According to r²SCAN, the (10-11) surface of 6H-SiC (P63mc) (remark: may be polar) has an E_surf of 3.50 J m-2. Measurements on SiC (hexagonal, P63mc) find a mean surface energy of 3 J/m².
According to r²SCAN, NaBaBr3(130) (Cmcm, orthorhombic) has an E_surf of 0.21 J m-2.
According to r2SCAN+U, delafossite CuInO2(01-12) (R-3m, rhombohedral) has an E_surf of 0.81 J m-2.
At the r²SCAN level, the (113) surface of FeNi2Pt (P42/mmc) shows an E_surf of 2.20 J m-2.
According to r2SCAN+rVV10, the (22-1) surface of Cs2TlAs4P3 (Cc) has an E_surf of 0.22 J m-2.
At the r²SCAN level, La3Ga3Al2O12(110) (Ia-3d, cubic) (remark: may be polar) shows an E_surf of 1.62 J m-2.
At the r2SCAN+rVV10 level, ordered Sr0.5Ca1.5AlGeO6(012) (Pm, monoclinic) shows an E_surf of 1.27 J m-2.
According to r²SCAN, the (001) surface of Ag2ZnSiTe4 (I-42m) (remark: may be polar) has an E_surf of 0.78 J m-2.
At the r²SCAN level, Mo2TcSi(110) (P42/mmc, tetragonal) shows an E_surf of 2.42 J m-2.
According to r²SCAN, the (02-21) surface of CaScTaNbO3N3 (R3) has an E_surf of 1.52 J m-2.
At the r2SCAN+U level, the (310) surface of LiGaCr4O8 (F-43m) shows an E_surf of 1.58 J m-2.
According to r2SCAN+rVV10, CoGeTe(011) (Pbca, orthorhombic) (ISPIN = 1) has an E_surf of 1.31 J m-2.
At the r²SCAN level, YB12(311) (Fm-3m, cubic) shows an E_surf of 3.02 J m-2.
At the r²SCAN level, SrGa2Si4(011) (Cmc21, orthorhombic) shows an E_surf of 1.07 J m-2.
According to r2SCAN+rVV10, the (100) surface of stibnite Sb2S3 (Pnma) has an E_surf of 0.23 J m-2.
At the r2SCAN+rVV10 level, AgBiTi2O6(010) (Pmc21, orthorhombic) shows an E_surf of 1.16 J m-2.